a dielectric-dependent hybrid + SOC predicts that the interface of LaLuO3 with BaZrO3 on a (001) LaLuO3 substrate (remark: this method failed a lab check: barrier for electrons) has a CBO (BaZrO3 relative to LaLuO3) of -1.932 eV. HSE06 + SOC predicts that the interface of InGaP (In content 81.25%) with InAlAs (In content 56.25%) on a (001) InP substrate has a CBO (In0.5625Al0.4375As relative to In0.8125Ga0.1875P) of 0.078 eV, a VBO (In0.8125Ga0.1875P relative to In0.5625Al0.4375As) of -0.153 eV, a calculated energy gap of In0.8125Ga0.1875P of 1.368 eV and a calculated energy gap of In0.5625Al0.4375As of 1.293 eV. a dielectric-dependent hybrid + SOC predicts that the interface of Sr0.5Pb0.5Hf0.25Ti0.75O3 with CaHfO3 on a (001) CaHfO3 substrate (remark: this method failed a lab check: barrier for electrons) has a CBO (CaHfO3 relative to Sr0.5Pb0.5Hf0.25Ti0.75O3) of 2.665 eV. HSE06 + SOC predicts that the interface of In0.4375Al0.5625As0.375Sb0.625 with In0.6875Al0.3125As0.25Sb0.75 on a (001) InAs substrate has a CBO (In0.6875Al0.3125As0.25Sb0.75 relative to In0.4375Al0.5625As0.375Sb0.625) of -0.231 eV, a VBO (In0.4375Al0.5625As0.375Sb0.625 relative to In0.6875Al0.3125As0.25Sb0.75) of -0.272 eV, a calculated energy gap of In0.4375Al0.5625As0.375Sb0.625 of 1.099 eV and a calculated energy gap of In0.6875Al0.3125As0.25Sb0.75 of 0.596 eV. a dielectric-dependent hybrid + SOC gives the interface of BaTiO3 with SrZrO3 on a (001) Y0.5Bi0.5Al0.25Lu0.75O3 substrate (remark: this method failed a lab check: barrier for electrons) a CBO (SrZrO3 relative to BaTiO3) of 1.838 eV. HSE06 + SOC gives the interface of InPSb (Sb content 25%) with CdSSe (Se content 37.5%) on a (110) CdS0.3125Se0.6875 substrate (remark: this method failed a lab check: barrier for electrons) a CBO (CdS0.625Se0.375 relative to InP0.75Sb0.25) of -0.123 eV. HSE06 + SOC predicts that the interface of GaAs with Al0.875Ga0.125As0.875P0.125 on a (110) GaAs substrate has a CBO (Al0.875Ga0.125As0.875P0.125 relative to GaAs) of 0.117 eV, a VBO (GaAs relative to Al0.875Ga0.125As0.875P0.125) of 0.559 eV, a calculated energy gap of GaAs of 1.304 eV and a calculated energy gap of Al0.875Ga0.125As0.875P0.125 of 1.980 eV. a dielectric-dependent hybrid + SOC gives the interface of β-(Al0.625Ga0.375)2O3 with β-(Al0.25Ga0.75)2O3 on a (010) β-(Al0.625Ga0.375)2O3 substrate a CBO (β-(Al0.25Ga0.75)2O3 relative to β-(Al0.625Ga0.375)2O3) of -0.875 eV, a calculated energy gap of β-(Al0.625Ga0.375)2O3 of 6.737 eV and a calculated energy gap of β-(Al0.25Ga0.75)2O3 of 5.708 eV.